DFT results

germanium-I, substitutional boron, at the measured lattice, charge -1, Td symmetry by r²SCAN -> B–Ge separation averaged over 4 neighbours of the defect's boron atom (64-site supercell, single-k-point sampling) 2.155 angstrom, net integrated spin magnetization 0 μ_B